Computed values

crystal; system; functional; remark; shortest bond from adsorbate O to surface Mo [Å]
MoO2Cl2 adsorbed on Mo(110)-(2×1)-O with 0.5 ML O in threefold hollows; 0.89 intact molecules per nm²; vdW-DF2; partly dissociated, with a bond stretched by over 18%; 2.10